Calculated properties

| crystal | space group | functional | result |
|---|---|---|---|
| Lu2ScIr3 | P-3m1, trigonal | DFT-r2SCAN | ΔHf -1.0 eV/atom |
| SnGeTe2 | R3m | r2SCAN+rVV10 | electron band mass 0.20 m_0 |